We ran GGA-PBEsol on Li2Ag4O3 (C2/m) and found that its formation energy per atom is -0.70 eV/atom.

Measurements on B2O3 (hexagonal, P3121) find a formation enthalpy of -1272.8 kJ/mol (298 K). When boron oxide (B2O3) (C2/c, #15) is calculated with r²SCAN+rVV10, the formation energy per atom is -2.54 eV/atom.